First-principles data

With PBEsol, we obtain for a sheet of GeSe a cell length a of 3.940 angstrom, a unit-cell edge length b of 4.053 angstrom, an average nearest-neighbor distance of 2.506 angstrom and a thickness t measured between outermost atomic centres of 2.655 angstrom.
Calculations on InB7N8 (space group Amm2, orthorhombic) (external pressure of 1 GPa) with rev-vdW-DF2 yield a cell length a of 2.593 angstrom, a unit-cell edge length b of 12.51 angstrom, a lattice constant c of 9.366 angstrom, a density of 3.306 g/cm3, an average nearest-neighbor distance of 1.481 angstrom and a minimum distance from N to its nearest neighbors of 1.347 angstrom.
Calculations on Tm2Co17B3 (space group R-3m) with PBE yield a cell length a of 8.551 angstrom and a lattice constant c of 12.25 angstrom.
With r2SCAN, we obtain for Cr2O2Se (space group I4_1md, tetragonal) (external pressure of 4.5 GPa) a cell length a of 5.530 angstrom, a lattice constant c of 8.985 angstrom, a density of 5.197 g/cm3, an average nearest-neighbor distance of 1.990 angstrom and a mean distance between the chromium site and the 3 closest atoms of 1.886 angstrom.
With r²SCAN+D3(BJ), we obtain for ordered InSe0.5S0.5 (space group P-6m2, hexagonal) (biaxially strained by -2% in the (0001) plane) a cell length a of 3.867 angstrom, a lattice constant c of 16.87 angstrom, a density of 5.180 g/cm3, an average nearest-neighbor distance of 2.565 angstrom, a minimum distance from Se to its nearest neighbors of 2.609 angstrom and a distance from selenium to the furthest atom in its first coordination sphere of 2.609 angstrom.
With PBEsol, we obtain for MoAg (space group Cmmm, orthorhombic) (ε_[100] = +1.2%, uniaxial) a cell length a of 3.451 angstrom, a unit-cell edge length b of 3.980 angstrom, a lattice constant c of 4.585 angstrom, a density of 10.75 g/cm3, an average nearest-neighbor distance of 2.634 angstrom and a minimum distance from Ag to its nearest neighbors of 2.634 angstrom.
Calculations on HfGeO4 (space group Cmmm, orthorhombic) (biaxially strained by -1% in the (001) plane) with LDA yield a cell length a of 6.390 angstrom, a unit-cell edge length b of 6.510 angstrom, a lattice constant c of 3.043 angstrom, a density of 8.267 g/cm3, an average nearest-neighbor distance of 1.912 angstrom and a minimum distance from O to its nearest neighbors of 1.855 angstrom.
With PBEsol, we obtain for ordered Hf0.75Zr0.25O2 (space group Amm2, orthorhombic) a cell length a of 3.561 angstrom, a unit-cell edge length b of 7.120 angstrom, a lattice constant c of 10.28 angstrom, a density of 9.611 g/cm3 and an average nearest-neighbor distance of 2.061 angstrom.